First-principles data

## manganese at the coincidence-lattice interface between the (001) faces of Cu and TiN, one solute per 0.83 nm² of interface, lattice-matched at 13:9 surface cells with a 33.7° twist, mismatch strain of 1.5% and 1.5% taken up by TiN
GGA-PBEsol results
remark: the same calculation in r2SCAN missed its lab check; an idealized interface, with no sites tried inside the TiN
Rice-Wang change in the work of separation per solute atom (negative if embrittling) (solute on the TiN fracture surface): 2.75 eV

## non-crystalline In-Ga oxide of metal composition In:Ga = 3:1, O atom (bonded to 2 In and 1 Ga at 1.86 to 2.17 Å), no defects, quench #4
HSE06 on r2SCAN geometries results
remark: such values missed their lab check; a learned potential made the glass
quadrupole coupling C_Q of ¹⁷O: 5.81 MHz

## [VO2Cl(OH)]⁻ = [VO3Cl]²⁻ + H⁺ (aqueous)
ωB97M-V/SMD//B3LYP-D4 with 12 explicit outer waters results
remark: this method missed its lab check; the method's mean absolute error on like measurements is 1.6 log units
pKa at 25 °C: 7.1
standard Gibbs energy of reaction at 25 °C: 40.4 kJ/mol

## amorphous InGaZnO4 (cooled at 270 K/ps), In atom (neighbours O at 2.02, 2.03, 2.04 and 2.06 Å; nearest metal In at 3.14 Å; 2.27 Å from the defect) at an O vacancy (charge +2; the missing O was bonded to 2 In, 1 Ga and 1 Zn; nearest metals In at 2.3 Å, Zn at 2.5 Å, In at 3.0 Å, Ga at 3.3 Å and Ga at 3.4 Å)
HSE06 on r2SCAN geometries results
remark: such values missed their lab check, which had only other elements; a learned potential made the glass; includes a lasting rearrangement of the glass; the sign means little, as η is near 1
quadrupole coupling C_Q of ¹¹⁵In: 328 MHz
field-gradient asymmetry η: 0.92

## Cu at the Σ5 (310)[001] symmetric tilt grain boundary in fcc Al, interstitial, 3.96 solute atoms per nm²
r2SCAN + Landauer transport results
remark: this method missed its lab check on pure metals' clean boundaries; may not be converged
specific resistance added to the clean boundary's: 0.086 fΩ m²
specific resistance: 0.432 fΩ m²
mean electron reflection probability: 38.3 %
Landauer conductance per area: 0.8871 ×10¹⁵ S/m²

## neutral hydrolysis of the Hf–N bond of Hf(OH)3-NH2 (a model cluster for the oxidized hafnium nitride surface) in water, hydrolytic cleavage in neat water with 3 additional explicit waters
r2SCAN-D4/SMD//B3LYP-D4 results
remark: this method missed its lab check; includes the metal's uptake of water; the metal may hold too few waters
Gibbs energy of the reactant complex relative to the separated reactants (25 °C): -125.3 kJ/mol
Gibbs energy of the transition state relative to the separated reactants (Hf-N breaks, 25 °C): -74.0 kJ/mol
Gibbs energy of the product complex relative to the separated reactants (25 °C): -115.4 kJ/mol

## gaseous Ta(NtBu)(OH)3, name: (tert-butylimido)trihydroxotantalum
ωB97M-V//ωB97X-D3(BJ) results
change in the cation's energy on relaxing from the neutral's geometry: -0.83 eV

## pristine Cu(111), F atom (bonded to C; F-C 1.36 Å; one of 4 alike) of intact adsorbed hexafluorobutadiene, coverage = 1.14/nm2
r2SCAN on r2SCAN+rVV10 geometries results
Bader charge of F (ground state): -0.66 e
Bader charge of F (with the core hole, counting its charge): 0.03 e
adsorbate's gain of Bader electrons with the core hole (which overstates the charge transfer): 0.62
range of the initial-state F 1s shifts over the like atoms (highest less lowest): 0.18 eV

## polar orthorhombic (Pca21) HfO2, (111) film at +1% biaxial strain, single domain, axis 1 the long one and 3 along the polarization as counted from fluorite
LDA results
remark: not checked against measurements
piezoelectric constant d33,f of a clamped film (along its normal): -1.07 pm/V

## 4H-silicon carbide, interstitial Zn atom, 4H phase at 300 K, 1 × 10^20 cm^-3 of defects with charge +2, in the relaxation time approximation, ignoring scattering by free carriers
r2SCAN + T-matrix and Boltzmann transport results
remark: this method missed its lab check on dopants that give free carriers; the defect's scattering is probably a little low
phonon frequency (below which 50% of the heat is carried): 2.5 THz
phonon mean free path (below which 50% of the heat is carried): 1600 nm

## reaction H2* + Br* → HBr* + H* on Si-terminated TiSi(210) (axes b < c < a)
harmonic transition-state theory on RPBE//rev-vdW-DF2 results
log10 of the forward rate constant in s⁻¹ (200 °C, per site at unit coverages): -1.8
log10 of the forward rate constant in s⁻¹ (300 °C, per site at unit coverages): 0.8
log10 of the forward rate constant in s⁻¹ (400 °C, per site at unit coverages): 2.7
log10 of the backward rate constant in s⁻¹ (300 °C, per site at unit coverages): 10.7

## diamond cubic Si (space group Fd-3m), Sn on Si's site next to interstitial C, charge -1, spin 1/2, about Cs symmetry, nucleus: Si with 4 Si at 2.35 to 2.36 Å, 4.17 Å from the atom with the most spin
PBEsol on HSE06 geometries results
remark: probably depends on the cell's size
net spin on the atom (in its Voronoi cell): 0.004 electrons